| Formula | Space group | System | Method | Remark | Result |
|---|---|---|---|---|---|
| LaAgZn2 | Pnma | (001) surface, 10.2 Å film | PET-OMAD-S (machine-learned potential) | - | surface energy γ 0.8 J/m2 |
| Sn2Pd9Hf | P4/mmm | neutral palladium vacancy (V_Pd) (site 1 of 4), 24-atom cell, from the pure elements | LDA | doubtful: it includes the strain energy of another functional's geometry | E_f 2.6 eV |
| Sc2YN3 | Pmmn | - | r2SCAN | - | E_f -2.1 eV/atom |
| HfPo | P63/mmc | - | HSE06 | - | D(E) averaged from about 0.2 eV below to about 0.2 eV above EF 0.278 states/eV per atom |